Calculated properties

Task: estimate the RPBE//rev-vdW-DF2 result for the bond scission of adsorbed Mo(CH2CHCH2) that gives Mo(CH2CCH2)* and H* on molybdenum (111) (remark: this method puts whole depositions too far uphill).
Answer: reaction energy at infinite separation of the adsorbed species 0.15 eV